Calculated properties

r²SCAN run on C1 N1 Ti4 (space group P2/m) finished: mass per unit volume = 4.71 g/cm3
r2SCAN+rVV10 run on Bi4 In3 Mg2 (space group C2/m) (remark: elastically unstable) finished: mass per unit volume = 7.89 g/cm3
r²SCAN run on Ag2 Al1 La1 (space group Pnma) finished: mass per unit volume = 7.10 g/cm3
r²SCAN run on Sr2MgCuZn2 (space group Ibam) finished: mass per unit volume = 4.16 g/cm3